formula, space group, system, method, result
Ag9Cu3Sn4, No. 6, biaxially strained by -4.5% in the (010) plane, SevenNet-0 (machine-learned potential), atomic volume 17.8 Å^3/atom
In3AlGa2N3Sb3, P31m, -, PBEsol, density of electronic states g(E) within roughly 0.4 eV on either side of the Fermi level 0.224 states/eV per atom